When an In atom (bonded to 5 O; 3.95 Å from the defect) at interstitial H (charge +1; as a hydroxyl; nearest metals Ga at 2.4 Å, Ga at 2.5 Å, Ga at 2.5 Å, Ga at 2.6 Å and Zn at 2.8 Å) in a-InGaZnO₄ at a low density of 5.24 g/cm³ is calculated with HSE06 on r²SCAN geometries (remark: such values missed their lab check, which had only other elements; a learned potential made the glass), the ¹¹⁵In NMR quadrupolar coupling parameter C_Q is -212 MHz.